Computed values

According to DFT-r2SCAN, ScZrAu (Pnma, #62) has an unscreened intraband plasma energy of 1.14 eV, a smallest principal value of unscreened ħω_p of 0.99 eV, a lowest plasmon energy ħω_pl of 4.99 eV, a width of the transparency window above the plasmon of 0.00 eV, a solar-weighted absorptance of an optically thick sample of 46 % and a light transmittance τv of a 10 nm layer of 27 %.

At the DFT-r2SCAN level, Y2NiC4 (Ibam) shows an unscreened intraband plasma energy of 2.67 eV, a smallest principal value of unscreened ħω_p of 1.94 eV, a lowest plasmon energy ħω_pl of 14.49 eV, a solar-weighted absorptance of an optically thick sample of 55 %, a light transmittance τv of a 10 nm layer of 36 % and a width of the hyperbolic frequency range of 0.00 eV.

According to DFT-r2SCAN, Hf2GeAs (R-3m, #166) has an unscreened intraband plasma energy of 5.37 eV, a smallest principal value of unscreened ħω_p of 5.26 eV, a lowest plasmon energy ħω_pl of 18.96 eV, a solar-weighted absorptance of an optically thick sample of 51 %, a light transmittance τv of a 10 nm layer of 27 % and a width of the hyperbolic frequency range of 0.00 eV.

At the DFT-r2SCAN level, Cu4Ag3 (I4/mmm, #139) shows an unscreened intraband plasma energy of 8.65 eV, a smallest principal value of unscreened ħω_p of 8.14 eV, a −ε′/ε″ (633 nm) of 2.6, a solar-weighted absorptance of an optically thick sample of 16 %, a light transmittance τv of a 10 nm layer of 45 % and a width of the hyperbolic frequency range of 0.00 eV.

According to DFT-r2SCAN, Sc5Pd6Ga (Immm, #71) has an unscreened intraband plasma energy of 4.57 eV, a smallest principal value of unscreened ħω_p of 3.97 eV, a lowest plasmon energy ħω_pl of 11.56 eV, a −ε′/ε″ (633 nm) of 0.62, a solar-weighted absorptance of an optically thick sample of 38 % and a light transmittance τv of a 10 nm layer of 52 %.

At the DFT-r2SCAN level, Sr3Ge3Si (C2/m, #12) shows an unscreened intraband plasma energy of 2.35 eV, a smallest principal value of unscreened ħω_p of 1.17 eV, a lowest plasmon energy ħω_pl of 12.52 eV, a solar-weighted absorptance of an optically thick sample of 54 %, a light transmittance τv of a 10 nm layer of 32 % and a width of the hyperbolic frequency range of 0.00 eV.

At the DFT-r2SCAN level, La2Au6Ga (P-3m1, #164) shows an unscreened intraband plasma energy of 4.43 eV, a smallest principal value of unscreened ħω_p of 4.31 eV, a lowest plasmon energy ħω_pl of 11.35 eV, a −ε′/ε″ (633 nm) of 0.49, a solar-weighted absorptance of an optically thick sample of 34 % and a light transmittance τv of a 10 nm layer of 28 %.

At the DFT-r2SCAN level, Ta3VIr4 (P2/m, #10) shows an unscreened intraband plasma energy of 6.04 eV, a smallest principal value of unscreened ħω_p of 4.57 eV, a lowest plasmon energy ħω_pl of 14.39 eV, a solar-weighted absorptance of an optically thick sample of 39 %, a light transmittance τv of a 10 nm layer of 17 % and a width of the hyperbolic frequency range of 0.00 eV.